Calculated properties

Crystal & Space group & Theory & ⟨ε2^inter⟩ (800–2500 nm) \\
\hline
Sc8CN3S4 & R-3m & DFT-r2SCAN & 1.2 \\
Sr2Zn2GeSi & P-6m2 & DFT-r2SCAN & 7.8 \\
Zr5NiSb3 & P6_3/mcm & DFT-r2SCAN & 34 \\
Ag6AuZn & Amm2 & DFT-r2SCAN & 26 \\
Pt5AgP2 & Immm & DFT-r2SCAN & 34 \\
La2PtAs & Cmcm & r2SCAN+rVV10 & 7.8 \\
Pt6Cu5P & C2/m & DFT-r2SCAN & 33 \\
Zr3Rh2PdIn2Al & Amm2 & DFT-r2SCAN & 28 \\
Zr6InBi & Amm2 & DFT-r2SCAN & 41 \\
Hf6CoSi2 & P-62m & DFT-r2SCAN & 32 \\
Sn6As2TeS3 & C2/m & r2SCAN+rVV10 & 24 \\
TiCo5 & Cmmm & DFT-r2SCAN & 46 \\
La2CoRu2 & Immm & DFT-r2SCAN & 37 \\
γ-TiH & P42/mmc & DFT-r2SCAN & 28 \\
WPt2Ge3 & Pmc2_1 & DFT-r2SCAN & 15 \\
Pd8GaTe2 & C2/m & DFT-r2SCAN & 38 \\
Ti2VAl & Cmcm & DFT-r2SCAN & 31 \\
ScTa4C4 & I4/m & DFT-r2SCAN & 36 \\
Ag4Au5 & I4/mmm & DFT-r2SCAN & 25 \\
Zr3Pt4Si4 & Immm & DFT-r2SCAN & 29 \\
CaNiSn2 & Cmcm & DFT-r2SCAN & 22 \\
MgIr2Si2 & I4/mmm & DFT-r2SCAN & 21 \\
Ta4NiP & I422 & DFT-r2SCAN & 40 \\
PdIr3Se8 & C2/m & r2SCAN+rVV10 & 31 \\
Ho6FeBi2 & P-62m & r2SCAN+rVV10 & 29 \\
LaMg4In2 & P42/mnm & DFT-r2SCAN & 39 \\
BaAg7Zn5 & Imm2 & DFT-r2SCAN & 52 \\
La6Rh2IrTe3 & C2/m & r2SCAN+rVV10 & 6.6 \\
Ca2Ir2Sn & C2/c & DFT-r2SCAN & 24 \\
Pd3TiSe4 & P-43m & r2SCAN+rVV10 & 23 \\
Cu2SnTe4 & I-42m & r2SCAN+rVV10 & 17 \\
Mg3Zr2Pt2 & R-3m & DFT-r2SCAN & 28 \\